Simulation summary

Within optB88-vdW, TaWMo3P5 (space group P3m1) (-2.4% biaxial strain in the (10-10) plane) is found to have a theoretical bandgap energy of 0.0 eV. Within PBE, Na₂CuSi₂O₆ (space group P2₁/c) (using the Na₂CuC₂O₆ cell parameters) (remark: doubtful) is found to have a theoretical bandgap energy of 0.7 eV. Within PBEsol, CoSiC (space group F4̄3m) is found to have a theoretical bandgap energy of 0.0 eV. Within PBE, an isolated sheet of PbSb₂Te₄ is found to have a theoretical bandgap energy of 0.8 eV. HfZrO4 (space group Pc) (+0.75% biaxial strain in the (010) plane) was studied in LDA, where its theoretical bandgap energy equals 3.8 eV. Within r²SCAN+D3(BJ), SiAsCl (space group Ima2) (under an applied pressure of 1 GPa) is found to have a theoretical bandgap energy of 1.1 eV. Within PBE+rVV10L, Ga₄TeSe₃ (space group P3m1) (uniaxial [112̄0] strain of +2.4%) is found to have a theoretical bandgap energy of 0.3 eV. Within GW (G₀W₀@LDA), Mo₂S₃Te (space group P3m1) is found to have a theoretical bandgap energy of 0.8 eV.